DFT results

With r2SCAN on HSE06 geometries, we obtain for Li_Ga–Fe_Ga in gallium nitride (GaN) (charge 0, spin 5/2, about C1 symmetry, nucleus: Ga with 4 N at 1.93 to 1.95 Å, 4.51 Å from the atom with the most spin) (remark: the ground state is unsure; may be spin-contaminated) a ⁶⁹Ga quadrupolar coupling constant CQ of 12.2 MHz and a N↑ − N↓ in the atom's Voronoi cell of -0.006 electrons.